Simulation summary

## Zn8SeTe7 (P3m1, no. 156)
DFT-HSE06 results
average volume per atom: 28 A^3/atom